Simulation summary

formula & system & theory & remark & result \\
\hline
CH3CH(CH3)OH* → CH3CH(CH3)O* + H* on Ir(111) precovered with 2.9 PF3/nm² & in-plane cell area 1.03 nm² & harmonic transition-state theory on r2SCAN+rVV10//rev-vdW-DF2 & the same calculation in rev-vdW-DF2 missed its lab check on clean surfaces' barriers; may be too fast, as any rise to the separated fragments isn't counted & log10 of the rate constant of the forward reaction in s⁻¹ at 200 °C 6.0; log10 of the rate constant of the forward reaction in s⁻¹ at 300 °C 7.1; log10 of the rate constant of the forward reaction in s⁻¹ at 400 °C 7.9 \\
the reaction Rh(EtCp)(cod)* → Rh(cod)* + (EtCp)* on Rh(111) precovered with 5.7 NH per nm² & 1.57 nm² cell, cod: 1,5-cyclooctadiene & harmonic transition-state theory on optB88-vdW//rev-vdW-DF2 & the same calculation in rev-vdW-DF2 missed its lab check on clean surfaces' barriers; the saddle is mainly another motion than the bond's breaking; may be too fast, as any rise to the separated fragments isn't counted & log10 of the rate constant of the forward reaction in s⁻¹ at 200 °C 0.5; log10 of the rate constant of the forward reaction in s⁻¹ at 300 °C 2.7; log10 of the rate constant of the forward reaction in s⁻¹ at 400 °C 4.3 \\
the reaction Ti(CH3CH(CH3)O)4* → Ti(CH3CH(CH3)O)3(CH3C(CH3)O)* + H* on Si-terminated C54-TiSi2(111) precovered with 13.2 H per nm² & 1.82 nm² cell & harmonic transition-state theory on rev-vdW-DF2 & this method missed its lab check on clean surfaces' barriers; the surface itself rearranges; the layer has a lower arrangement that the search missed; the layer rearranges into a higher form than its reference, and a lower one may exist; the search may have missed a lower arrangement of the layer; may include a further rebuilding of the surface; may be too fast, as any rise to the separated fragments isn't counted & log10 of the rate constant of the forward reaction in s⁻¹ at 200 °C -2.8; log10 of the rate constant of the forward reaction in s⁻¹ at 300 °C 0.1; log10 of the rate constant of the forward reaction in s⁻¹ at 400 °C 2.1 \\
reaction RuCp2* → Ru(Cp)* + (Cp)* on Ru(0001) precovered with 10.1 O per nm² & in-plane cell area 1.59 nm² & harmonic transition-state theory on r2SCAN+rVV10//rev-vdW-DF2 & the same calculation in rev-vdW-DF2 missed its lab check on clean surfaces' barriers; DFT didn't follow the whole path; may be too fast, as any rise to the separated fragments isn't counted & log10 of the rate constant of the forward reaction in s⁻¹ at 200 °C -9.6; log10 of the rate constant of the forward reaction in s⁻¹ at 300 °C -5.6; log10 of the rate constant of the forward reaction in s⁻¹ at 400 °C -2.7 \\
(CH3)2NNH2* dissociation to CH3N(CH2)NH2* and H* on the PhEt-covered Mo(110) surface (1.7 PhEt/nm²) & 1.75 nm² cell, PhEt: ethylbenzene & harmonic transition-state theory on r2SCAN+rVV10//rev-vdW-DF2 & the same calculation in rev-vdW-DF2 missed its lab check on clean surfaces' barriers; the search may have missed a lower arrangement of the layer; may be too fast, as any rise to the separated fragments isn't counted & log10 of the rate constant of the forward reaction in s⁻¹ at 200 °C 10.4; log10 of the rate constant of the forward reaction in s⁻¹ at 300 °C 10.8; log10 of the rate constant of the forward reaction in s⁻¹ at 400 °C 11.1 \\
reaction ZrCp2Cl2* + H* → ZrCp2Cl* + HCl* on Al-terminated D023-ZrAl3(110) & - & harmonic transition-state theory on RPBE//rev-vdW-DF2 & the path's real top is probably higher; only an estimate, as no saddle converged & common logarithm of the rate constant of the forward reaction in s⁻¹ per site, at 200 °C and unit coverages -5.6; common logarithm of the rate constant of the forward reaction in s⁻¹ per site, at 300 °C and unit coverages -2.3; common logarithm of the rate constant of the forward reaction in s⁻¹ per site, at 400 °C and unit coverages 0.1; log10 kb (s⁻¹ per site, unit coverages) at 300 °C 8.2 \\